Simulation summary

crystal & space group & case & method & remark & result \\
\hline
B₃N₂P & P6₃/mmc, no. 194 & - & GFN1-xTB (tight binding) & doubtful: it relaxed to a cell whose proportions differ from the given one's by over 8%; without LO-TO splitting & highest zone-center phonon 1623 cm-1 \\
LiNbS₃ (lithium niobium sulfide) & P4mm, no. 99 & - & r2SCAN+rVV10 & - & volume 25.2 Å³/atom \\
normal spinel magnesium orthostannate & Fd3̄m, no. 227 & - & WC & - & volume 11.4 Å³/atom \\
TaV₂MoSe₆ (tantalum vanadium molybdenum selenide) & R3, no. 146 & - & DFT (PBE) & doubtful: the smearing may have much effect on the result & magnetic moment 0.28 μB/atom \\
Zr₆IrNi₆Al₁₆ intermetallic & Fm3̄m, no. 225 & - & DFT (PBE) & - & volume 15.3 Å³/atom \\
Ge₂MoCrSe₆ & - & 2D sheet & r2SCAN meta-GGA & not the ground state & ionization potential 5.67 eV \\
Sr2ZrTiO6 & Pmm2 & at 6 GPa & SCAN & doubtful & electron effective mass 1.47 m_e \\
BaCa2Ti3O9 & Cmmm & +1.5% biaxial strain in the (100) plane, other dimensions held & rigid-ion Morse (force field) & - & energy relative to the unstrained cell 6.602 meV/atom; mean in-plane stress, positive in tension 5.743 GPa \\